RbVOBr₂Cl₂ [C2]
functional: WC
remark: doubtful: it includes the strain energy of another functional's geometry
E_mix (ref. RbVOBr₄ and RbVOCl₄, both C2): 1.878 meV per atom